Relaxed structures from a DFT study of the aqueous cleavage of the Si-O bond of Si(OH)2-O in the ring Si(OH)2O(SiH2O)3 (a cluster model of SiO2) by water (helped by NH3); 3 further explicit waters

They can include metastable forms and fragments. Learned potentials proposed many of the starting structures.

The reactants' complex (19 H, 1 N, 10 O and 4 Si atoms, singlet), relaxed in B3LYP-D4 in a continuum of water:
34
pbc="F F F"
O -0.442 0.789 -0.71
Si -1.202 0.694 0.684
O -2.54 1.628 0.814
O -1.746 -0.832 1.003
Si -1.357 -2.41 1.08
O 0.286 -2.592 1.091
Si 1.622 -2.257 1.994
O 1.848 -0.637 2.06
Si 1.28 0.82 2.572
O -0.201 1.085 1.946
O -2.387 4.045 -0.419
N 2.07 0.045 -1.248
O -0.96 -1.051 -2.567
O 1.147 -2.627 -1.783
O -0.519 3.019 -2.115
H -1.97 4.735 0.118
H -2.501 2.535 0.413
H -1.91 -2.974 2.329
H -1.854 -3.121 -0.112
H 2.779 -2.855 1.306
H 1.429 -2.787 3.36
H 1.175 0.818 4.046
H 2.231 1.843 2.093
H -1.702 3.789 -1.091
H -0.841 -0.343 -1.868
H 2.408 0.527 -2.086
H 2.748 0.18 -0.492
H 1.962 -0.971 -1.451
H 1.102 0.415 -0.974
H -1.839 -1.424 -2.406
H 0.338 -2.162 -2.116
H 0.916 -2.872 -0.871
H -0.484 2.148 -1.615
H -0.884 2.8 -2.986

The products' complex (19 H, 1 N, 10 O and 4 Si atoms, singlet), relaxed in B3LYP-D4 in a continuum of water:
34
pbc="F F F"
O -0.96 0.193 -1.701
Si -0.003 1.448 -1.23
O 1.193 0.933 -0.259
O -0.913 2.582 -0.483
Si -1.987 2.921 0.699
O -1.434 2.38 2.141
Si -1.541 1.326 3.393
O -0.128 0.544 3.604
Si 0.844 -0.663 2.994
O 0.57 -0.917 1.435
O -1.788 -1.297 0.327
N 1.551 -2.671 -0.355
O 0.611 2.163 -2.555
O 0.654 -1.681 -2.904
O 2.035 0.426 -4.075
H -1.361 -0.364 -0.969
H 0.968 0.221 0.431
H -3.276 2.26 0.399
H -2.123 4.388 0.771
H -2.626 0.361 3.1
H -1.814 2.098 4.621
H 2.234 -0.207 3.262
H 0.566 -1.872 3.817
H -0.938 -1.181 0.851
H -2.487 -0.894 0.864
H 2.576 -2.693 -0.325
H 1.185 -2.004 0.395
H 1.242 -2.358 -1.3
H 2.974 0.383 -3.836
H 1.179 1.593 -3.138
H 1.199 -3.618 -0.18
H -0.048 -1.076 -2.562
H 1.645 -0.417 -3.741
H 0.203 -2.306 -3.492

An intermediate (19 H, 1 N, 10 O and 4 Si atoms, singlet), relaxed in B3LYP-D4 in a continuum of water:
34
pbc="F F F"
O -1.338 -0.74 0.713
Si -0.47 -1.472 -0.54
O -0.706 -3.059 -1.055
O 0.649 -0.534 -1.386
Si 2.214 -0.13 -1.251
O 2.474 0.8 0.096
Si 2.93 0.643 1.671
O 1.988 -0.453 2.433
Si 1.208 -1.89 2.151
O 0.759 -2 0.611
O 0.277 2.802 -0.031
N -1.285 1.756 -2.137
O -3.934 -0.03 -0.435
O -1.76 -0.95 -1.677
O -0.814 1.519 2.126
H -2.239 -0.451 0.476
H -0.108 -3.673 -0.607
H 2.551 0.719 -2.411
H 3.101 -1.312 -1.182
H 4.34 0.198 1.718
H 2.746 1.955 2.317
H 0.08 -1.938 3.108
H 2.172 -2.978 2.448
H 1.144 2.363 -0.089
H -0.121 2.412 0.788
H -2.17 2.269 -2.194
H -0.773 1.885 -3.015
H -0.708 2.135 -1.346
H -4.58 -0.722 -0.231
H -3.298 -0.446 -1.07
H -1.474 0.729 -1.993
H -1.726 -1.4 -2.533
H -0.194 1.352 2.851
H -0.936 0.645 1.678
